gas-phase dissociative ionization e⁻ + MgCp(SH) → MgCp⁺ + SH + 2 e⁻
functional: CCSD(T)//ωB97X-D3(BJ)
remark: not checked against measurements
thermochemical threshold Eth(0 K): 10.22 eV

Nb_5 cluster on the clean TiN(100) surface, non-reacted adsorption configuration
functional: RPBE
remark: the same calculation in r2SCAN+rVV10 missed its lab check
energy of the heaped or upright form less the flat-lying form: -0.13 eV